DFT results

When BiSc<sub>2</sub>SbTe<sub>6</sub> (space group Pm, No. 6) is calculated with r²SCAN+rVV10 (remark: doubtful), the electron effective mass is 0.86 m_e.